Calculated properties

compound; symmetry; system; functional; remark; result
amorphous In-Ga-Zn oxide (In:Ga:Zn = 2:1:3); -; "Zn atom (bonded to 4 O; to 5 O without the defect; 3.41 Å from the defect) at an O vacancy (charge +2; the missing O was bonded to 2 Ga and 1 Zn; nearest metals Ga at 1.4 Å, Zn at 2.2 Å, Ga at 2.5 Å, Zn at 2.7 Å and Zn at 2.8 Å)"; HSE06 on r²SCAN geometries; "such values missed their lab check; a learned potential made the glass; includes a lasting rearrangement of the glass"; QCC C_Q for Zn-67 28.6 MHz
(0001) surface of β-Si3N4 bearing 6.0 NH2 and 6.0 NH per square nanometer; -; band of the scissor of NH2 bonded to Si (4 modes per cell) at the reacting site after the step Ru(dmbd)(CO)3 → Ru(dmbd)(CO)2* + CO (dmbd = 2,3-dimethylbutadiene), 1.5 nm² cell; r²SCAN+rVV10; "not checked against measurements; the product may have lower forms"; absolute IR intensity A per cell (E-field perpendicular to the surface) 89 km/mol
rutile TiO2 with 1 La for Ti and 1 Sb for Ti in 16 formula units; -; lowest arrangement found, stress-free, space group P1; HSE06 on r²SCAN+rVV10 geometries; "not checked against measurements; the rutile cell is partly reconstructed; the rutile cell can't hold a distortion that may lower it"; calculated energy gap 3.48 eV
reaction Rh(acac)(cod)(g) → Rh(s) + cod(g) + 4/5 Hacac(g) + 3/10 C2H2(g) + 2/5 CO(g); -; Hacac: acetylacetone (enol), acac: acetylacetonate, cod: 1,5-cyclooctadiene; ωB97M-V with measured sublimation enthalpies; this method missed its lab check; 298 K reaction enthalpy 0.58 eV
germanium (111) surface, fully chlorine-terminated with one Cl per top Ge atom, after adsorbing 3.2 Cl per nm²; -; reaction Cl(g) → Cl(surface), 1.25 nm² cell; r²SCAN+rVV10; "this method missed its lab check on metals; a rebuilt layer, which a real surface needn't reach"; mean energy change of the reaction on going from zero to this coverage -2.09 eV
greenockite (cadmium sulfide); -; Cd-site Au; r²SCAN+rVV10; -; "shortest Au–S bond length, q = 0 2.38 Å; off-centre displacement of the Au atom at charge 0 0.48 Å"
densified vitreous SiO2; -; reaction Si-O + NH3 → Si-NH2 + H-O of one molecule with one Si-O bond, at one 1.63 Å bond picked for a low product, with the attacked Si bonded to 4 O, and the leaving O to 2 Si at an angle of 138° to the bond; PBE0-D3(BJ) on r²SCAN+rVV10 geometries; "the same calculation in r2SCAN+rVV10 missed its lab check on reaction energies; the glass is a bond-switching model; other bonds change too"; energy of the product minus that of the free molecule plus the empty glass -0.38 eV
zinc-blende GaAs; F-43m; Si on As's site next to Te on As's site, charge 0, Cs symmetry, local vibrational mode: the 2nd highest of 3; r2SCAN; -; "kinetic energy distribution (KED) fraction for the Si atom in the defect 0.79; fraction of the mode's kinetic energy on a Ga atom 2.37 Å from the defect's Si atom (larger fraction of 2 such atoms) 0.10; lesser of the fractional contributions to the mode kinetic energy from the 2 Ga neighbours 2.37 Å away from the Si of the defect 0.10; angle between ⟨110⟩ and the displacement of the defect Si atom 0 deg"
Au monomer at a close-packed step on Al(100); -; -; transition-state theory on PBEsol with r²SCAN+rVV10's prefactor; the same calculation in r2SCAN+rVV10 missed its lab check on barriers; "downhill hop rate across the step edge, per path, 25 °C 0.00086 s⁻¹; downhill hop rate across the step edge, per path, 100 °C 1.1 s⁻¹; downhill hop rate across the step edge, per path, 250 °C 4000 s⁻¹; downhill hop rate across the step edge, per path, 400 °C 380000 s⁻¹"
water-solvated [Hf(C4H5NO4)(OH)2(H2O)3] complex; -; "dodecahedral, singlet, ligand bound by 1 amine N and 2 carboxyl O; ligand, in any protonation state: iminodiacetate"; B3LYP-D4/C-PCM with no outer waters; -; "O-H bond distance (most positive H) 0.971 Å; ZPVE 529.8 kJ/mol; coordination number of the Hf center 8"
c-boron arsenide; -; B-site Be neighboring a H interstitial, charge 0, Cs symmetry, local vibrational mode: the 3rd highest of 5; r2SCAN; may lie within the host's longitudinal optical band; "Δω_harm (H→D at the defect) -5.0 cm-1; ratio of harmonic wavenumbers before and after replacing the H atom in the defect with deuterium 1.007"
V_O near the HfO2/Si(001) interface; -; 6.5 Å into the amorphous HfO2 from interface 1, the upper (001) face of Si against HfO2, total charge +1, reaction: H in the O vacancy → the vacancy + H on a nearby anion; HISS; "one path at one site in one model; not checked against measurements"; "barrier for the forward reaction 2.61 eV; E_TS − E_FS 0.21 eV; ΔE_rxn 2.40 eV"
ZrO2; P42/nmc; Si on Zr's site; r2SCAN; -; number of unpaired electrons (q = -2) 0.0
amorphous multicomponent oxide with In, Ga and Zn cations in a mole ratio of 3:1:1; -; "O atom (bonded to 4 In; 3.64 Å from the defect) at an O vacancy holding one H (charge +1; as H on metal; the missing O was bonded to 4 In; nearest metals In at 2.1 Å, In at 2.3 Å, In at 2.3 Å, In at 2.5 Å and In at 3.1 Å)"; HSE06 on r²SCAN geometries; "such values missed their lab check; a learned potential made the glass"; C_Q(¹⁷O) -1.73 MHz
A-type lanthanum oxide; -; La-site Y neighboring an O vacancy, charge -2, on the O site with 6 La at 2.73 Å; r2SCAN; leaves out electrons in basins with no nucleus; "partial charge q from Bader analysis of one O atom 3.3 Å away from the defect center, the higher in signed value of 2 types there -1.38 e; Q_O (Bader, single atom at r = 3.6 Å from the defect centre) -1.41 e; Q_O (Bader, single atom at r = 3.7 Å from the defect centre) -1.38 e; Q_La (Bader, single atom at r = 4.2 Å from the defect centre) 1.95 e; Q_O (Bader, single atom at r = 4.2 Å from the defect centre) -1.38 e; net Bader charge of one lanthanum atom located 4.3 Å from the center of the defect, for the lower-valued of 2 kinds of site there 1.93 e"
a-In-Zn-O (cation ratio In:Zn = 1:5); -; "O atom (of a hydroxyl; neighbours Zn at 2.04 Å (which has 4 O), Zn at 2.05 Å (4 O), In at 2.14 Å (5 O); H at 0.979 Å; 0.98 Å from the defect) at interstitial H (charge +1; as a hydroxyl; nearest metals In at 2.5 Å, Zn at 2.5 Å, Zn at 2.6 Å, Zn at 2.8 Å and Zn at 2.8 Å), 1 eV broadening, energy scale calibrated to ZnO's measured peak"; r²SCAN with half a core hole; "not checked against measurements; a learned potential made the glass; includes a lasting rearrangement of the glass"; oxygen K-shell absorption cross-section σ at the spectrum's only peak 1.59 Mb